DFT results

second transition state in the aqueous cleavage of the Sn-O bond of Sn(OH)3-OIn(OH)2(H2O) (a cluster model of an oxide of In, Ga, Zn or Sn, such as IGZO or ITO) by HCl, 3 further explicit waters, etchant at 1 mol/L, its parts already together, a path on which the metal first binds the new group; at this point: Sn-O breaks; ωB97M-V/SMD//B3LYP-D4; IAO partial charge of the central Sn: 1.82 e; IAO charge on the leaving O: -0.93 e
rhombohedral ZnInGaO$_{4}$ (R3m, #160), interstitial hydrogen, orientationally averaged, ordered configuration, +1 charge state, without scattering by free carriers; r2SCAN + T-matrix and Boltzmann transport (remark: this method missed its lab check on dopants that give free carriers; the defect's scattering is probably a little low; the real, disordered material conducts heat much less well; rough, as an atom is too loosely held to be harmonic); concentration of defects at which the phonon thermal conductivity at 300 K falls by 10%: 2.6e+19 cm⁻³; concentration of defects at which the phonon thermal conductivity at 300 K falls by 50%: 5.7e+20 cm⁻³
an antiparallel bilayer of GaSe-type AlS on H-MoTe2 in AbA BaaB stacking, sites lettered from the bottom, anions in capitals, strained to a common lattice; rev-vdW-DF2 (remark: not checked against measurements; sensitive to the choice of valence shells); vertical separation between the closest atomic planes of neighboring layers: 3.355 Å
Hf$_{0.5}$Zr$_{0.5}$O$_{2}$ (polar orthorhombic Pca2₁) doped with Fe on 6.25% of the cation sublattice and charge-balanced by vacancies on 1.56% of O sites, σ = 0, Hf$_{15}$Zr$_{15}$Fe$_{2}$O$_{63}$ SQS (one configuration), monodomain, direction 1 = longest axis, direction 3 = +P defined from the fluorite structure; LDA (remark: not checked against measurements); piezoelectric tensor component d$_{33}$: -3.3 pm/V; piezoelectric tensor component d$_{31}$: -3.3 pm/V; piezoelectric tensor component d$_{32}$: -2.7 pm/V; piezoelectric tensor component d$_{15}$: -3.4 pm/V; piezoelectric tensor component d$_{24}$: 9.0 pm/V; effective d33,f of a film clamped by its substrate, along c: -5.14 pm/V
SiH$_{4}$ adsorbed on the clean α-Al$_{2}$O$_{3}$(1-102) surface, associative (non-dissociative) adsorption at 0.82 nm⁻²; ωB97M-V//r2SCAN+rVV10 (remark: not checked against measurements); adsorption energy E$_{ads}$ (negative = exothermic): -0.81 eV
SiH$_{3}$Cl on the Ni/Si-terminated (111) surface of NiSi; detailed balance with unit sticking on rev-vdW-DF2 (remark: this method missed its lab check on binding energies); desorption rate constant at 200 °C, log10(k/s⁻¹): 11.6; desorption rate constant at 300 °C, log10(k/s⁻¹): 12.1; desorption rate constant at 400 °C, log10(k/s⁻¹): 12.4
otherwise H-passivated (110) surface of Si, band of the twist of SiH2 bonded to Cl and Ge (one mode per cell) at the reacting site after the step SiH2Cl2(g) → SiH2Cl* + Cl* (at two bonded surface atoms (bare Ge and bare Ge)), 1.3 nm² supercell; PBEsol (remark: not checked against measurements; the product may have lower forms); IR intensity per cell with the field normal to the surface: 0.3 km/mol
RuH(PF$_{3}$)$_{4}$* dissociation to Ru(PF$_{3}$)$_{4}$* + H* at the (0001) surface of ruthenium; rev-vdW-DF2 (remark: this method missed its lab check; a bond is so stretched that an adsorbate may be little more than its pieces; the barrier may be too low, as DFT didn't follow the whole path); activation energy from the adsorbed reactant: 0.45 eV
BiMe3 adsorbed on bare Cu(111), associative (non-dissociative) adsorption at 1.14 nm⁻²; rev-vdW-DF2; shortest bond from adsorbate Bi to surface Cu: 2.87 Å
CH$_{3}$CCHC* → CH$_{2}$CCHC* + H* on the Al-terminated θ-CuAl$_{2}$(001) surface; harmonic transition-state theory on rev-vdW-DF2 (remark: this method missed its lab check on barriers; the surface itself rearranges); 200 °C forward rate constant, log10(k/s⁻¹): 3.1; 300 °C forward rate constant, log10(k/s⁻¹): 4.7; 400 °C forward rate constant, log10(k/s⁻¹): 5.8; log10 of the backward rate constant in site⁻¹ s⁻¹ at 300 °C and unit coverages: 8.8
silicon dangling bond backed by one atom each of germanium, oxygen and silicon with added bromine close to where HfO$_{2}$/SiO$_{2}$ meets Si$_{0.75}$Ge$_{0.25}$(001) strained to silicon, d = 0.6 Å into Si$_{0.75}$Ge$_{0.25}$, measured from interface 1 (SiO$_{2}$ on the upper (001) face of Si$_{0.75}$Ge$_{0.25}$); HSE06 (remark: one site in one model; the site was built around H, so may be tight; a lower structure may be missing; not checked against measurements); ΔE$_{rxn}$ for passivation at E$_{F}$ = (E$_{C}$ + E$_{V}$)/2 of Si$_{0.75}$Ge$_{0.25}$ (molecular Br$_{2}$ reservoir, negative = exothermic): -1.79 eV; passivation reaction energy (negative if exothermic) from HBr, releasing 1/2 H2 (Fermi level at mid-gap of Si0.75Ge0.25): -1.25 eV
CsCl-type NiAl Σ3 (112)[1-10] symmetric tilt boundary with Mg replacing Al, with 1.24 solute atoms per square nanometre; PBEsol (remark: not checked against measurements); lowest segregation energy relative to the same kind of site in bulk NiAl (negative if bound): -0.10 eV